Q: What does GGA-PBEsol give for Ruddlesden-Popper Sr4Ti3O10 with 1 Ca for Sr in 2 formula units (stress-free, space group P1) (remark: not checked against measurements)?
A: The frequency of the lowest optical mode at Γ in the 34-atom cell without LO-TO splitting is 54 1/cm and the highest zone-centre optical phonon frequency in the 34-atom cell without LO-TO splitting is 814 1/cm.